DD-RSH-CAM run on alpha-Ga₂O₃, P replacing Ga (P_Ga) (remark: the host's gap may be too wide) finished: (+2/0) thermodynamic transition level above the valence band edge = 5.18 eV, (+2/0) thermodynamic transition level below the conduction band edge = 0.72 eV
DD-r2SCAN run on baddeleyite-type HfO₂, Sn replacing Hf (Sn_Hf), spin magnetic moments of 1 and 0 μB in charge states +1 and 0, respectively (remark: the host itself traps this carrier about as well) finished: (+1/0) thermodynamic transition level above the valence band edge = 0.65 eV, (+1/0) thermodynamic transition level below the conduction band edge = 5.93 eV
r2SCAN+rVV10 run on an adatom of Ge on free-standing monolayer GeSe (puckered) (remark: such values missed their lab check) finished: (+2/+1) thermodynamic transition level above the valence band edge = -0.17 eV, (+2/+1) thermodynamic transition level below the conduction band edge = 1.78 eV, ε(+2/+1) − E_vac = -5.16 eV
r2SCAN meta-GGA run on 4H-SiC, vacancy–vacancy defect pair (V_C–V_Si), hk pair with h on the Si sublattice and k on the C sublattice, net magnetic moment 1 μB when the charge is +1 and 2 μB when it is 0 (remark: the spin is unsure; may be a broken-symmetry spin state; this method missed its lab check) finished: (+1/0) thermodynamic transition level above the valence band edge = 0.63 eV, (+1/0) thermodynamic transition level below the conduction band edge = 1.98 eV